With SCAN, we obtain for Ag2MgSiO4 in I-4 (at 4 GPa) a theoretical lowest direct band-gap energy E_dir of 1.463 eV.
Calculations on PbBa3O4 in No. 65 with HSE06 hybrid DFT yield a theoretical lowest direct band-gap energy E_dir of 3.320 eV and a harmonic average of the effective mass of holes over crystal directions of 0.692 m₀.